GeSi4C5 (R3m) was studied in mBJ, where its mean electron effective mass equals 0.40 m_e. GaIn2N3 (Cmcm, #63) was studied in r2SCAN+rVV10, where its mean electron effective mass equals 0.08 m_e. ordered In0.5Ga0.5P0.5Sb0.25As0.25 (P1, #1) was studied in DFT (r2SCAN) (remark: doubtful: the gap is so narrow that the bands may be inverted), where its mean electron effective mass equals 0.06 m_e. Within DFT (PBEsol), Sc2O3 (R3m, #160) (-1.2% uniaxial deformation along [11-20]) (remark: doubtful) is found to have a mean electron effective mass of 0.86 m_e. Within DFT (PBEsol), ordered W0.5Mo0.5Te2 (P-3m1, #164) is found to have a mean electron effective mass of 0.48 m_e. Na2La2Zr3O10 (I4/mmm) (on the lattice of Na2La2Ti3O10) was studied in DFT (r2SCAN), where its mean electron effective mass equals 0.58 m_e. KLaHfTiO6 (F-43m) (at 6 GPa) was studied in DFT (PBEsol), where its mean electron effective mass equals 0.58 m_e. ordered W0.5Mo0.5O3 (Pm, #6) (under biaxial strain of -1% in the (001) plane) was studied in DFT (LDA) (remark: doubtful), where its mean electron effective mass equals 0.54 m_e. Within GLLB-SC, ordered Ba0.5Ca0.5TiO3 (P4/mmm, #123) (under biaxial strain of +3% in the (110) plane) is found to have a mean electron effective mass of 0.79 m_e. CdZn2S2Se (P3m1, #156) was studied in TASK, where its mean electron effective mass equals 0.22 m_e. cubic SrZrO3 (Pm-3m) (+1% biaxial strain in the (111) plane) was studied in WC, where its mean electron effective mass equals 0.48 m_e. Within DFT (LDA), Sc2GaAlO6 (P-6m2) (at 8 GPa) is found to have a mean electron effective mass of 0.60 m_e. Within DFT (r2SCAN), ordered Sn1.5Ge0.5SiN4 (Pm, #6) (under biaxial strain of +1.5% in the (100) plane) is found to have a mean electron effective mass of 0.25 m_e. InGa3Se2S2 (P3m1) (+3% biaxial strain in the (0001) plane) was studied in DFT (LDA) (remark: doubtful: the gap is so narrow that the bands may be inverted), where its mean electron effective mass equals 0.07 m_e. Within PBE+D3(BJ), Li2GeTeO6 (R3) is found to have a mean electron effective mass of 0.53 m_e. Within DFT (PBEsol), ZnHfO3 (R3c, #161) is found to have a mean electron effective mass of 0.39 m_e. Within LAK, MgZn2O3 (Cm, #8) is found to have a mean electron effective mass of 0.27 m_e. Within DFT (PBEsol), an ultrathin sheet of CdBr2 (cell parameters taken from CdCl2) is found to have a mean electron effective mass of 0.35 m_e. ordered Sn0.5Ge0.25Si0.25O2 (Cmmm, #65) was studied in DFT (LDA), where its mean electron effective mass equals 0.21 m_e. BaPbZr2O6 (Pmm2, #25) (+3% uniaxial deformation along [001]) was studied in vdW-DF (remark: doubtful), where its mean electron effective mass equals 0.70 m_e. Within DFT (LDA), Lu2GaScO6 (P-6m2) (+1.5% uniaxial strain along [1-100]) is found to have a mean electron effective mass of 0.85 m_e. Within r2SCAN+rVV10, Rb4Pd3Ni3S8 (C2, #5) (under biaxial strain of +2% in the (001) plane) is found to have a mean electron effective mass of 1.12 m_e. Within mBJ, SnSi2O6 (C2) is found to have a mean electron effective mass of 0.80 m_e. Within LDA+U, ordered PbZr0.5Ti0.5O3 (P4/mmm, #123) is found to have a mean electron effective mass of 0.27 m_e. TlPbI3 (Cmcm, #63) (sheared by +4.5% between the [001] and [100] axes) was studied in DFT (PBE), where its mean electron effective mass equals 0.37 m_e. Within PBEsol+D3, GaAl2N2P (P21) (+3% uniaxial strain along [100], other dimensions held) is found to have a mean electron effective mass of 0.22 m_e. ordered Mg0.5Cd0.25Zn0.25O (P4/mmm, #123) was studied in DFT (r2SCAN), where its mean electron effective mass equals 0.24 m_e. Sc5InN6 (C2/m) was studied in DFT (PBEsol), where its mean electron effective mass equals 0.32 m_e. ordered Cd0.25Zn0.75Se (Pmm2, #25) was studied in GLLB-SC, where its mean electron effective mass equals 0.11 m_e. Within MS2, ordered SrHf0.5Ti0.5O3 (C2/m, #12) is found to have a mean electron effective mass of 0.74 m_e. InB5Al2N8 (I-4m2) was studied in DFT (PBEsol), where its mean electron effective mass equals 0.48 m_e. Al4Sb3As (P-43m) was studied in DFT (PBEsol), where its mean electron effective mass equals 0.17 m_e.